Simulation summary

crystal; system; theory; remark; isotropic ²⁷Al hyperfine coupling a [MHz]; axial ²⁷Al hyperfine coupling b (A∥ = a + 2b) [MHz]
Si; Al–vacancy complex (Al_Si–V_Si), charge 0, spin 1/2, about C2h symmetry, nucleus: Al with 6 Si at 2.75 to 2.80 Å, part of the defect, 2.75 Å from the atom with the most spin; DD-PBE0 on HSE06 geometries; "sensitive to the k-mesh; the isotropic part lacks core polarization"; -54.0; -0.60